Simulation summary

At the r2SCAN meta-GGA level, monoclinic B4 N4 P4 Se3 in Cm shows a computed Kane energy EP of the lowest direct interband transition of 0.00 eV.
At the r2SCAN+D4 level, trigonal Li1 Sb1 Se2 in P3̄m1 shows a computed Kane energy EP of the lowest direct interband transition of 0.69 eV and a computed absorption onset relative to the band gap of 0.43 eV.
According to r2SCAN meta-GGA, trigonal Ba2 H6 Si1 in P3m1 has a computed Kane energy EP of the lowest direct interband transition of 5.94 eV and a computed absorption onset relative to the band gap of 1.10 eV.
At the r2SCAN+rVV10 level, rhombohedral Li4 P2 Sr1 in R3̄m shows a computed Kane energy EP of the lowest direct interband transition of 0.37 eV.
According to r2SCAN+rVV10, hexagonal In1 Te1 in P6₃/mmc has a computed Kane energy EP of the lowest direct interband transition of 2.86 eV.
According to r2SCAN meta-GGA, AgBiTi2O6 in Cm (gap: HSE06, wavelength: 1550, thickness: 500) has a computed Kane energy EP of the lowest direct interband transition of 0.00 eV.
According to r2SCAN meta-GGA, trigonal Na2 Rb6 S9 Sb2 in P3̄m1 has a computed Kane energy EP of the lowest direct interband transition of 0.08 eV.
According to r2SCAN meta-GGA, monoclinic As2 Ba1 Ge1 O8 in C2/m has a computed Kane energy EP of the lowest direct interband transition of 0.76 eV.
According to r2SCAN+rVV10, cubic I1 In1 in Pm3̄m has a computed Kane energy EP of the lowest direct interband transition of 2.83 eV.
According to r2SCAN meta-GGA, trigonal Mg3 P2 in P3̄m1 has a computed Kane energy EP of the lowest direct interband transition of 4.23 eV.
According to r2SCAN+D4, ZnSbAs in Pna21 has a computed Kane energy EP of the lowest direct interband transition of 0.87 eV and a computed absorption onset relative to the band gap of 0.19 eV.
According to r2SCAN+rVV10, Cu2ZnSnS4 in Pmn21 has a computed Kane energy EP of the lowest direct interband transition of 0.87 eV.